{"formula": "Ru2TaVO8", "sg": "Imm2", "case": "+1.2% biaxial strain in the (010) plane", "xc": "r2SCAN meta-GGA", "longest V bond length in the first coordination shell [Å]": 2.070, "strain perpendicular to the (010) plane [%]": -0.669}
{"formula": "MgLa2ZrO6", "sg": "R-3", "case": "+0.5% biaxial strain in the (0001) plane", "xc": "GAM", "harmonic mean of the directional hole effective masses [m_e]": 1.207, "energy difference ΔE with respect to the unstrained lattice [meV atom⁻¹]": 0.356, "mean biaxial stress (tension positive) [GPa]": 1.543}
{"formula": "Mg2Al2MnS6", "sg": "C2/m", "xc": "r2SCAN meta-GGA", "max. atomic spin moment m_s [μ_B]": 4.398}
{"formula": "PtIrCu2Al6", "sg": "P3m1", "xc": "MACE-MPA-0 (machine-learned potential)", "G_Hill [GPa]": 69.30, "Young's modulus E in the Hill approximation [GPa]": 177.5, "stiffness matrix element C11 [GPa]": 213.8, "stiffness matrix element C12 [GPa]": 85.24, "stiffness matrix element C13 [GPa]": 82.62, "stiffness matrix element C33 [GPa]": 297.2}